First-principles data

An F atom (bonded to C; one of 5 alike) of intact adsorbed hexafluoroacetylacetone (enol) on bare monoclinic ZrO2(-111) (coverage 0.75 per nm²) was studied in r2SCAN on r2SCAN+rVV10 geometries (remark: at best metastable, as a reacted form is lower), where its Bader charge of F (ground state) equals -0.67 e, its Bader charge of F (with the core hole, counting its charge) equals 0.06 e, its adsorbate's gain of Bader electrons with the core hole (which overstates the charge transfer) equals 0.12 and its range of the initial-state F 1s shifts over the like atoms (highest less lowest) equals 0.30 eV.